the aqueous equilibrium [Sc(H2O)7]³⁺ + C5H7O2⁻ ⇌ [Sc(C5H7O2)(H2O)5]²⁺ + 2 H2O, ligand, in any protonation state: acetylacetonate
functional: PBE0-D3(BJ)/SMD//B3LYP-D4 with 12 explicit outer waters
remark: the same calculation in ωB97M-V/SMD missed its lab check; the method's mean absolute error on like measurements is 2.2 log units
log10 of the stability constant at 25 °C: 11.3

Ge$_{3}$Lu$_{3}$Ru$_{2}$ (#63), r2SCAN-optimized geometry with lattice parameters a < b < c
functional: r2SCAN + spin-orbit coupling
G/A (ballistic) across (111): 0.283 ×10¹⁵ S/m²

ligand-elimination step RhH* + H* → Rh* + H$_{2}$* on Rh(111)
functional: harmonic transition-state theory on optB88-vdW//rev-vdW-DF2
remark: the same calculation in rev-vdW-DF2 missed its lab check on barriers
log10 k$_{fwd}$ (s⁻¹ per site, unit coverages) at 200 °C: 6.8
log10 k$_{fwd}$ (s⁻¹ per site, unit coverages) at 300 °C: 8.1
log10 k$_{fwd}$ (s⁻¹ per site, unit coverages) at 400 °C: 9.0
300 °C reverse rate constant per site at unit coverages, log10(k/s⁻¹): 12.7

amorphous InGaZnO$_{4}$ generated with a cooling rate of 3 K/ps, O atom (bonded to 2 In, 1 Ga and 1 Zn; 3.18 Å from the defect) at an O vacancy (charge +2; the missing O was bonded to 1 In, 1 Ga and 1 Zn; nearest metals Zn at 2.3 Å, Zn at 2.8 Å, Ga at 3.0 Å, Ga at 3.0 Å and In at 3.2 Å)
functional: r2SCAN
remark: not checked against measurements; a learned potential made the glass; without the cell's charged background, about 0.2 eV higher per unit of positive charge; with the core hole its sign may differ
O 1s binding energy shift in the initial-state approximation, relative to the O mean in the pristine film: 0.11 eV
change in the atom's initial-state O 1s binding energy on introducing the defect: 0.18 eV

adsorbate-free m-HfO$_{2}$(-111), ligand transfer O* + PCl3 → O-PCl2* + Cl*, which hands Cl to a top Hf atom (originally bonded to 6 O), 1.31 nm² surface cell
functional: ωB97M-V//r2SCAN+rVV10
remark: not checked against measurements; the ligand ends on another atom
energy of the product relative to the separated reactants: -3.08 eV
reaction energy relative to the separated reactants, at the most favorable site found: -3.20 eV

otherwise hydrogen-covered silicon (001)-(2×1) surface with SB steps in the nonrebonded configuration, reaction SiH2Cl* + H* → SiH2* + HCl(g) (elimination from an adsorbed fragment; the group's Cl leaves with the other site's H) at two neighbouring atoms of a step's edge (Si-SiH2Cl and Si-H), 4.73 nm² surface cell
functional: r2SCAN+rVV10
remark: not checked against measurements; a lower path may exist; the path's product lies well above the lowest
ΔE‡_rev (adsorbed products): 0.03 eV
overall kinetic barrier for reaction and desorption (largest cumulative climb between any state and a later one): 3.33 eV

the 180° domain wall on (010) in polar orthorhombic (Pca21) ZrO2, with the tetragonal pattern reversed and the polar layers in register, which is locally Pbca, strained across the polar axis by 0% along a and +3% along b
functional: HSE06 on r2SCAN+rVV10 geometries
remark: not checked against measurements
DW energy: 25 mJ/m²
barrier for rigid one-step wall motion, O staying in its cation tetrahedron: 457.3 mJ/m²

additional copper atom in the amorphous TiB$_{2}$ matrix, relaxation started from the biggest holes in the network, averaged over sites
functional: PBEsol on r2SCAN geometries
remark: the same calculation in r2SCAN missed its lab check; a learned potential made the glass; the glass settled further at some sites; other atoms move most in some hops; single hops understate the barrier to diffusion
lowest hopping barrier (single jump): 1.92 eV
saddle-point solution energy of the lowest-barrier hop vs. bulk Cu: 1.71 eV

vitreous SiO$_{2}$, one HCl molecule, diffusion bottleneck of a single cell, in an Si7O7 ring, centered 2.22 Å from the closest atom of the guest-free glass, closest contact d(H–O) = 2.04 Å
functional: PBE0-D3(BJ) on r2SCAN+rVV10 geometries
remark: not checked against measurements; a learned potential made the glass
permeation barrier (highest point on the lowest-barrier path through the glass, relative to the free gas): 1.36 eV
diffusion barrier (highest point on the lowest-barrier path through the glass, relative to the lowest-energy site): 1.77 eV

formation of Hhfac* and NH$_{2}$NH* from hfac* and N$_{2}$H$_{4}$* on Ru(0001), Hhfac: hexafluoroacetylacetone (enol), hfac: hexafluoroacetylacetonate
functional: RPBE//rev-vdW-DF2
remark: not checked against measurements
reaction energy at infinite separation of the adsorbed species: -0.24 eV

non-crystalline In–Ga–Zn oxide with [In]:[Ga]:[Zn] = 2:3:1, O atom (bonded to 2 In and 1 Ga; 2.84 Å from the defect) at interstitial H (charge -1; as H on metal; nearest metals In at 1.8 Å, In at 2.1 Å, Ga at 2.9 Å, In at 3.0 Å and Ga at 3.4 Å)
functional: r2SCAN
remark: such values missed their lab check; a learned potential made the glass; usually not the lowest form at this charge; the sign means little, as η is near 1
¹⁷O quadrupole coupling constant (C_Q): -4.04 MHz
EFG asymmetry parameter η: 1

Se vacancy near the interface of h-BN on monolayer WSe2, interface 2, 1.6 Å into the single-layer WSe$_{2}$, bonded to 3 W
functional: HISS
remark: one site in one model; not converged with the cell's size; the same calculation in HSE06 missed its lab check
(0/-1) charge transition level above the VBM of monolayer WSe$_{2}$: 1.20 eV

breakdown of CH$_{2}$N(CH$_{2}$)CH$_{2}$C(CH$_{2}$)O already adsorbed on copper (111) into CH$_{2}$C(CH$_{2}$)O* and CH$_{2}$NCH$_{2}$*
functional: harmonic transition-state theory on rev-vdW-DF2
remark: this method missed its lab check on barriers
log10 of the forward rate constant in s⁻¹ at 200 °C: 4.0
log10 of the forward rate constant in s⁻¹ at 300 °C: 5.6
log10 of the forward rate constant in s⁻¹ at 400 °C: 6.8
300 °C reverse rate constant per site at unit coverages, log10(k/s⁻¹): 3.9

non-crystalline In–Ga–Zn oxide with [In]:[Ga]:[Zn] = 2:1:3, O atom (neighbours Zn at 2.04 Å (which has 5 O), In at 2.07 Å (3 O), In at 2.18 Å (6 O), In at 2.27 Å (6 O); 2.77 Å from the defect) at an O vacancy (charge +1; the missing O was bonded to 1 In and 2 Zn; nearest metals In at 1.4 Å, Zn at 2.5 Å, Zn at 2.8 Å, In at 3.0 Å and Zn at 3.2 Å)
functional: HSE06 on r2SCAN geometries
remark: a learned potential made the glass; this form is never the stable one in HSE06
l = 0 component of the spin population in the atom's PAW augmentation sphere: 0.006 electrons
p-orbital spin population in the atom's PAW sphere: 0.077 electrons

bare TiN(100), ordered monolayer of the thiol C12H10S (R-SH → RS* + ½ H2, R = biphenyl-4-yl), 3.74 molecules per nm², 1 per cell
functional: rev-vdW-DF2
remark: this kind of calculation missed its lab check; such changes were mostly too negative
work function change upon coating: 0.82 eV

the gas-phase dissociative ionization e⁻ + TaHF → TaF + H⁺ + 2 e⁻
functional: r2SCAN-D4//ωB97X-D3(BJ)
remark: not checked against measurements; a ground state's spin is unsure
thermodynamic threshold energy at 0 K: 16.72 eV

hydrogen-passivated silicon (110) surface outside the reaction site, reaction GeH3* + H* → GeH2* + H2(g) (elimination from an adsorbed fragment; the group's H leaves with the other site's H) at two bonded surface atoms (Ge-GeH3 and Ge-H), 1.25 nm² surface cell
functional: r2SCAN+rVV10
remark: not checked against measurements
reaction energy to infinitely separated products (best site among those sampled): 1.46 eV

interstitial H near the HfO$_{2}$/Si(001) interface, 0.3 Å into the Si from interface 1, the upper (001) face of Si against HfO2, bonded to 1 O at charge +1, bonded to 2 Hf at charge -1, Fermi level at the VBM of Si, against H2 molecules
functional: r2SCAN
remark: one site in one model; a lower state of another sort isn't counted; not checked against measurements
E^f (q = 0): 1.80 eV

amorphous Al2O3 with 7.2 OH per nm², reaction O-[C3H9Si]* + MoOCl4 → O-MoCl4(O[C3H9Si])* at a full inhibitor layer of (dimethylamino)trimethylsilane (bound by SiMe3(NMe2) + H* → SiC3H9* + C2H7N; 2.7 per nm²), 1.11 nm² cell
functional: HSE06-D3(BJ)//r2SCAN+rVV10
remark: not checked against measurements; an unconfirmed saddle; one patch of a glass that a learned potential made; the slab has a lower form
apparent activation energy relative to the separated reactants: 1.01 eV
activation energy from the adsorbed state: 1.88 eV

amorphous Ga-Zn oxide (Ga:Zn = 1:5), Ga atom (bonded to 4 O; 2.97 Å from the defect) at an O vacancy holding one H (charge +1; as H on metal; the missing O was bonded to 4 Zn; nearest metals Zn at 1.7 Å, Zn at 2.1 Å, Zn at 2.7 Å, Zn at 2.7 Å and Ga at 3.2 Å)
functional: r2SCAN
remark: such values missed their lab check; a learned potential made the glass; the sign means little, as η is near 1
⁷¹Ga quadrupole coupling constant (C_Q): 17.6 MHz
EFG asymmetry parameter η: 0.98

gas-phase ion-pair formation e⁻ + cyclohexanone → C6H9O⁺ (SMILES O=C1[CH]CCCC1) (rearranged) + H⁻ + e⁻
functional: PBE0-D3(BJ)//ωB97X-D3(BJ)
remark: not checked against measurements
thermodynamic threshold energy at 0 K: 10.59 eV

gaseous IrCl2Br2⁺, singlet, cation of: dibromodichloroiridium
functional: ωB97X-D3(BJ)
distance from central Ir to ligand Cl: 2.144 Å
distance from central Ir to ligand Br: 2.282 Å
Br–Ir–Br angle: 103 °
bromine–iridium–chlorine angle: 109 °
Cl–Ir–Cl angle: 115 °

bare W(110), reaction [S]* + HfCl4 → Cl* + [S]HfCl3* at a full inhibitor layer of benzenethiol (bound by PhSH → C6H5* + S* + ½ H2; 2.0 per nm²), 1.48 nm² cell, gas at 10 Pa
functional: transition-state theory on r2SCAN+rVV10
remark: not checked against measurements; with estimated vibrations
log10(A / s⁻¹) for the reaction from the adsorbed state at 250 °C: 13.1
lg(k/s⁻¹) for the reaction starting from the adsorbed state, 250 °C: 11.3

Ru(0001) (bare) versus SiOCH, represented by methylated amorphous SiO$_{2}$ with 2.8 Si–CH$_{3}$ and 1.4 OH per nm², initial uptake of bis(ethylcyclopentadienyl)ruthenium after the inhibitor 1-hexyne (100 Pa; a layer with a one-molecule gap in each cell wherever it stays), precursor gas at 10 Pa
functional: transition-state theory on optB88-vdW//r2SCAN+rVV10 (no better than guessing on published processes)
remark: r2SCAN+rVV10 missed its lab check on sticking probabilities; first steps on ideal surfaces, not a film's selectivity; one patch of a glass that a learned potential made; the slab may have a lower form; this approach missed its lab check on selectivity; uptake on Ru(0001) is rough; uptake on SiOCH may be too high
log10 of the Ru(0001)/SiOCH uptake rate ratio at 250 °C: -8.3
log10 of the Ru(0001)/SiOCH uptake rate ratio at 350 °C: -7.9